Simulation summary

crystal & space group & case & method & remark & e²qQ/h for ⁶⁹Ga [MHz] & N↑ − N↓ in the atom's Voronoi cell [electrons] \\
\hline
wurtzite GaN & P6$_3$mc & Li-Li pair (Li$_{i}$–Li$_{Ga}$), charge +1, spin 1, about Cs symmetry, nucleus: Ga with 4 N at 1.93 to 1.94 Å, 1.94 Å from the atom with the most spin & r²SCAN on HSE06 geometries & - & 12.1 & -0.008 \\
β-Ga$_2$O$_3$ & - & Se incorporated on the O sublattice, charge +3, spin 1/2, on the O site with 3 Ga at a mean 1.91 Å, about C1 symmetry, nucleus: Ga with 5 O at 1.88 to 2.02 Å and 1 Se at 2.89 Å, 2.89 Å from the atom with the most spin & r²SCAN on HSE06 geometries & this charge is never the stable one & 18.7 & 0.004 \\